{"formula": "a C vacancy near the interface of SiO2 on the polar faces of 4H-SiC (model 3)", "case": "3.8 Å into the 4H-SiC from interface 1, the Si face, (0001), of 4H-SiC against SiO2, at a site bonded to 4 Si", "xc": "HSE06", "remark": "one site in one model; this method missed its lab check", "thermodynamic charge-state transition energy (+2/+1) measured from the valence band top of 4H-SiC [eV]": 1.26, "+2/+1 transition level below the CBM of 4H-SiC [eV]": 1.87, "thermodynamic transition level ε(+2/+1) relative to the valence band maximum of amorphous SiO2 [eV]": 3.73, "EC − Et (+2/+1, a-SiO2) [eV]": 3.74, "thermodynamic charge-state transition energy (+1/0) measured from the valence band top of 4H-SiC [eV]": 1.41, "+1/0 transition level below the CBM of 4H-SiC [eV]": 1.72}